First-principles data

With PBEsol, with HSE06's band energies, we obtain for zincblende InP in F-43m (carriers: electrons) an electron mobility μ_e along the most favorable axis, from full electron–phonon matrix elements of 4900 cm²/Vs, an electron mobility weighted by the density-of-states effective mass to the power 3/2 of 120 cm²/Vs, a τ_m (electrons) of 260 fs, a magnitude of the Seebeck coefficient at an electron concentration of 10¹⁸ cm⁻³ in that model of 150 uV/K, an acoustic-mode share of the resistance to electron transport, to the nearest 5 percent of 0.00 % and an electron density-of-states effective mass (HSE06) of 0.09 m₀.